DFT results

When F6Hg3Sn in #148 is calculated with rev-vdW-DF2, the formation energy is -1.78 eV atom⁻¹.
When BaTaNbO6 in P63 is calculated with PBEsol, at 300 K with vibrations, the vibrationally corrected PBEsol equilibrium volume at 300 K is 15.48 A^3/atom.
When AsPtSr in #194 is calculated with r2SCAN+rVV10, the density is 8.49 g/cm^3, the energy above the convex hull of competing phases is 18 meV/atom, the cohesive energy of the solid is 4.84 eV atom⁻¹ and the DOS at E_F is 0.64 per eV per atom.
When Na8PdBi7Sb2 in P4/mmm is calculated with r2SCAN+rVV10, from the optical spectrum, the free-carrier plasma energy is 6.69 eV.